Calculated properties

According to rev-vdW-DF2, substitutional defect W_Te in an unsupported 2H-MoTe2 sheet one monolayer thick (remark: not checked against measurements) has a ΔHf of the neutral defect vs. bcc W and solid Te of 4.55 eV. At the rev-vdW-DF2//r2SCAN+rVV10 level, the reaction Al(CH3COO)* + F* + CH3COOH(g) → Al(CH3COO)2* + HF(g) at a top Al atom (originally bonded to 6 F) on 6-fold site of α-AlF3(01-12) (simulation cell with a 1.92 nm² cross-section parallel to the surface) (remark: not checked against measurements; a state may be metastable) shows an energy change on ligand uptake of -0.29 eV. According to r2SCAN+rVV10//rev-vdW-DF2, the reaction Si3H8* → SiH3SiH2SiH2* + H* on Si-terminated C54-TiSi2(111) precovered with 3.9 (Cp) per nm² (1.82 nm² of surface per periodic cell) (remark: the same calculation in rev-vdW-DF2 missed its lab check on clean surfaces' barriers; the layer has a lower arrangement that the search missed; the barrier may be too high, as the path starts above the reactants' lowest state; the barrier may be too low, as DFT didn't follow the whole path) has a TS energy vs. gas-phase reactant of 1.35 eV. According to HSE06 ΔSCF on r2SCAN+rVV10 geometries, a surface Ti atom (bonded to 5 O, and to O of the adsorbate; 1.3 Å below the adsorbate-free surface's top heavy atom; one of 2 alike) beside reacted HCOOH (split into CHO2 (on Ti) and H (on O)) on bare (110)-oriented surface of rutile-structured TiO2 (θ = 0.87 nm⁻²) (remark: its calibration, in a metal, may not carry over; other products may be lower; less sure, as electrons probably drifted into a level that the hole pulls down; less sure for a transition metal in a compound) has a Ti 2p3/2 BE (vs. E_vac of the adsorbate-free surface, one-point calibration to experiment) of 464.32 eV. At the DFT-PBEsol level, Mo diffusion along the Σ9 (114)[1-10] STGB in bcc W (remark: the same calculation in r2SCAN missed its lab check) shows a segregation energy relative to the most stable site in bulk W (negative = favourable) of -0.16 eV. According to r2SCAN+rVV10, an orthorhombic (Pca2_1) HfO2(001) ferroelectric capacitor with Mo(110) electrodes at zero bias (8 cation planes thick, bcc Mo strained to fit the film, abrupt single-domain model, polarization counted from cubic fluorite, polarized from bottom to top, with one O moved from the film's outermost layer into the electrode at the bottom interface, one per 79 Å², neutral cell, planes counted from the interface that the polarization points away from) (remark: not checked against measurements) has a mean net Bader charge on the cations of cation layer 1 of 2.40 e, a mean net Bader charge on the cations of cation layer 2 of 2.65 e, a mean net Bader charge on the cations of cation layer 3 of 2.65 e, a mean net Bader charge on the cations of cation layer 4 of 2.66 e, a mean net Bader charge on the cations of cation layer 5 of 2.66 e and a mean net Bader charge on the cations of cation layer 6 of 2.66 e. At the RPBE level, the W_Sc substitution at the CSL Σ3 (112)[1-10] symmetric tilt boundary in Al3Sc with the L1_2 structure (A = 1.64 nm² per solute) (remark: not checked against measurements) shows a lowest segregation energy, referenced to a substitutional site in bulk Al3Sc (negative values favour segregation) of -1.13 eV. At the LAK on r2SCAN geometries level, bulk GaSb (F-43m) in which 1.56% of the gallium sites are occupied by cadmium (impurity density 2.7×10²⁰ cm⁻³) (ordered neutral dopants, r2SCAN+rVV10 lattice parameters of the pristine host, spin-orbit coupling neglected) (remark: not checked against measurements) shows a carrier group velocity at the Fermi surface divided by that of the pristine host band, corrected for the array's zone folding of 0.97, a Bloch spectral weight of the unfolded band at the Fermi level EF of 92 %, a Cd band character at EF of 1.7 % and a projected weight of the undoped band on the atom to be replaced, at the Fermi surface of 0.4 %. At the HSE06 ΔSCF on r2SCAN+rVV10 geometries level, an O atom (bonded to H and C, and to Si of the surface) of intact adsorbed EtOH on clean Si(111)-(2×2) adatom–rest-atom surface (θ = 0.65 nm⁻²) (remark: not checked against measurements; the real surface's full reconstruction is left out) shows an O 1s CLS vs. O bonded to H and C in gas-phase ethanol of 0.79 eV. At the PBEsol ΔSCF on r2SCAN+rVV10 geometries level, an F atom (bonded to 2 Zn of the surface) of reacted XeF2 (split into FXe (on O) and F (on Zn)) on fluorinated wurtzite ZnO(10-10) with 11.9 F per nm² (θ = 0.75 nm⁻²) (remark: its lab check passed, but had no case like this; the surface is metastable, as it has a lower form; other products may be lower) shows a F 1s BE (vs. E_vac of the adsorbate-free surface, one-point calibration to experiment) of 690.54 eV. According to DFT-PBEsol, substitutional Co on the Si site at the Si-terminated CoSi2(111)/Ti(0001) coincidence interface (1 antisite per 0.86 nm², 7:12 surface-cell coincidence, twist 10.9°, Ti strain -2.2% and -2.2%) (remark: the same calculation in r2SCAN missed its lab check; an idealized interface, with no sites tried inside the Ti; the partner has distorted; the interface was relaxed in a higher electronic state; the conductor would break within itself first) has a Rice-Wang change in the work of separation per antisite atom, antisite on the Ti fracture surface (negative if embrittling) of 0.19 eV. At the DFT-r2SCAN level, a freestanding 1.16 nm (111) film of titanium aluminide in No. 123 (slab of 5 atomic layers, T = 300 K, current in the [11-2] direction, Miller indices based on the 4-atom cell) (remark: not checked against measurements; magnetic here, unlike the bulk, perhaps spuriously) shows a G_ball/W (ΔEF = -0.2 eV) of 7.00 G₀/nm, a G_ball/W (ΔEF = -0.1 eV) of 7.09 G₀/nm, a G_ball/W (ΔEF = +0.1 eV) of 6.94 G₀/nm and a G_ball/W (ΔEF = +0.2 eV) of 6.82 G₀/nm. At the harmonic transition-state theory on RPBE//rev-vdW-DF2 level, CH3CH(CH3)OH(a) → CH3C(CH3)OH(a) + H(a) on the Ir(111) surface with a preadsorbed chlorine density of 7.8 atoms/nm² (1.03 nm² of surface per periodic cell) (remark: the barrier may be too high, as the path starts above the reactants' lowest state; the search may have missed a lower arrangement of the layer; the barrier may be too low, as DFT didn't follow the whole path; any barrier to entering the layer is left out; may be too fast, as any rise to the separated fragments isn't counted) shows a log10 of the reactive sticking probability at 300 °C, assuming no blocking by the layer of -18.4. At the DFT-r2SCAN level, Ta at the coincidence interface of Ir(111) with Ta-terminated WC-type TaN(0001) (A = 1.02 nm² per solute, coincidence lattice of 16:13 surface meshes, azimuthal rotation 13.9°, TaN strained by 2.7% and 2.7%) (remark: not checked against measurements; an idealized interface, with no sites tried inside the TaN) shows a segregation energy at the most stable site, relative to a substitutional site in bulk Ir (negative = favorable segregation) of 0.13 eV. According to optB88-vdW//rev-vdW-DF2, HCOOH* + O* → HCOO* + OH* on Ru(10-15) (8.9 O/nm² precoverage) (1.35 nm² of surface per periodic cell) (remark: the same calculation in rev-vdW-DF2 missed its lab check on clean surfaces' barriers; the layer rearranges into a higher form than its reference, and a lower one may exist; the search may have missed a lower arrangement of the layer; a lower minimum lies just before the saddle; the top lies below the separated reactants or products) has an activation barrier with respect to the separately adsorbed reactants of -0.04 eV. According to DFT-r2SCAN, a (100)-oriented surface of boron phosphide in No. 216 (slab thickness 18.1 Å, surface cell 1×1, ions relaxed, plane spacing d = 1.13 Å at the cut, as-cut terminations P and B, P side, P atom nearest the vacuum) (remark: may depend on the slab's thickness) has an outward displacement from the ideal bulk position of -0.02 Å, an in-plane displacement from the bulk position of 0.00 Å, a Bader effective charge Q of -0.28 e and a nearest P–B separation of 1.958 Å. At the DFT-r2SCAN level, V_O-Ba_Hf in monoclinic hafnia (charge state 0, at the O site coordinated by 3 Hf at 2.04–2.14 Å) shows a Bader atomic charge at a single O site (distance to defect centre: 2.5 Å) of -1.28 e, a Bader atomic charge at a single O site (distance to defect centre: 2.6 Å) of -1.34 e, a Bader atomic charge at a single O site (distance to defect centre: 2.7 Å) of -1.28 e, a Bader atomic charge at a single Hf site (distance to defect centre: 2.7 Å) of 2.56 e, a q_Bader(O) for one atom 2.8 Å from the defect center (lower of 2 distinct values at this distance) of -1.39 e and a 2-atom average QTAIM charge for the higher-valued of 2 kinds of O site 2.8 Å from the defect centre of -1.33 e. At the DFT-r2SCAN level, an O atom (bonded to 2 In and 1 Ga; to 3 In without the defect; 3.26 Å from the defect) at interstitial H (charge +1; as a hydroxyl; nearest metals Ga at 2.7 Å, Ga at 2.7 Å, In at 2.8 Å, In at 2.8 Å and In at 3.0 Å) in amorphous 4:1:1 indium-gallium-zinc oxide (remark: not checked against measurements; a learned potential made the glass; without the cell's charged background, about 0.2 eV higher per unit of positive charge; with the core hole its sign may differ) shows an O 1s binding energy shift in the initial-state approximation, relative to the O mean in the pristine film of -0.45 eV and a ΔEB(O 1s, initial state) with respect to the same site in the defect-free cell of 0.36 eV. According to r2SCAN+rVV10, SiH2I2 adsorbed on the clean Pd(111) surface (coverage 0.95 per nm², reacted: split into SiH (on Pd), H (on Pd) and 2 × I (on Pd), 1 Si-H and 2 I-Si bonds opened) has a min. d(I–Pd), adsorbate I to surface Pd of 2.65 Å, a min. d(Si–Pd), adsorbate Si to surface Pd of 2.23 Å and a min. d(H–Pd), adsorbate H to surface Pd of 1.77 Å. According to r2SCAN on PBEsol geometries, molybdenum atoms randomly occupying nickel lattice sites in nickel monosilicide in No. 62 (defect-to-lattice-site ratio 6.2:100, corresponding to 12% of the nickel positions) (remark: a cell changed shape, which a film might not allow) has an estimated relative weight of Ni states in the Fermi-level PDOS of 65 %, an estimated relative weight of Si states in the Fermi-level PDOS of 15 % and an estimated relative weight of Mo states in the Fermi-level PDOS of 21 %. According to r2SCAN+rVV10//rev-vdW-DF2, the reaction SiH3N(CH3)2* → SiH2N(CH3)2* + H* on Si-terminated CoSi2(111) precovered with 2.7 Me-amd per nm² (1.49 nm² cell, Me-amd: N,N'-dimethylacetamidinate) (remark: the same calculation in rev-vdW-DF2 missed its lab check on clean surfaces' barriers; the layer has a lower arrangement that the search missed) has a TS energy vs. gas-phase reactant of 0.15 eV. According to DD-PBE0, interstitial H in amorphous In-Ga-Zn oxide (In:Ga:Zn = 10:1:1) (mean over sites) (remark: a learned potential made the glass; not checked against measurements; some of its traps are shallow in r2SCAN, and may ionise in a larger cell) has an E(OH beside 2 trapped e⁻) − E(hydride) at charge -1 of -0.30 eV. According to LC-ωPBE-D3(BJ)/SMD//B3LYP-D4, OH⁻-induced splitting of Ga(OH)2(H2O)-AsH2 (GaAs model cluster) at its Ga–As bond under aqueous conditions (no further explicit solvent waters, etchant at 1 M, hydrolysis pathway) (remark: this method missed its lab check; the change with temperature is unreliable; the metal has fewer neighbors than in many solids, so may react far more easily than its film; the metal may hold too few waters; with so few waters the barrier may be far off; ωB97M-V's barriers on metals are below measured ones) has a base-10 logarithm of the per-bond Eyring rate in s⁻¹ at 80 °C and an etchant concentration of 1 mol L⁻¹ of -2.4. According to r2SCAN+rVV10, N-covered Rh(111) at a coverage of 16.1 N atoms/nm², starting from the clean surface (simulation cell with a 0.75 nm² cross-section parallel to the surface) (remark: a rebuilt layer, which a real surface needn't reach; from a provisional projection; r2SCAN+rVV10's magnetism here may be an artefact) has a mean nitrogen–rhodium ICOHP for added nitrogen that is 4-fold coordinated by rhodium and sits over 0.6 Å below at least one of those atoms of -4.15 eV and an average N-Rh bond order (ICOBI) for added N bonded to 4 Rh (at least one of them more than 0.6 Å above the N) of 0.56.